Simulation summary

| crystal | space group | functional | net spin moment [μ_B/atom] |
|---|---|---|---|
| monoclinic Co₂CrO₈V | Cm, no. 8 | r²SCAN+U | 0.00 |
| rhombohedral BiCd | R-3m, no. 166 | r²SCAN | 0.00 |
| cubic zinc(II) sulfate | F-43m, no. 216 | r²SCAN | 0.00 |
| hexagonal BeBiK | P6₃/mmc, no. 194 | r²SCAN+rVV10 | 0.00 |
| orthorhombic CdClF | Pmn2₁, no. 31 | r²SCAN | 0.00 |
| monoclinic O₆Sc₂YYb | P2₁/m, no. 11 | r²SCAN | 0.10 |
| monoclinic ordered LaGa₀.₅Al₀.₅O₃ | P2₁/c, no. 14 | r²SCAN | 0.00 |
| tetragonal MoTe₂Ti₂ | I4/mmm, no. 139 | r²SCAN+rVV10 | 0.00 |